Formula, System, Method, Remark, Bader charge of that O [e]
interstitial oxygen in amorphous gallium zinc oxide (Ga:Zn = 1:1), "charge -1, with O bonded to Zn at 1.98 Å, Ga at 2.01 Å, Zn at 2.06 Å, Zn at 2.19 Å", DFT (r2SCAN), a learned potential made the glass; a lower form of another sort isn't counted, -1.13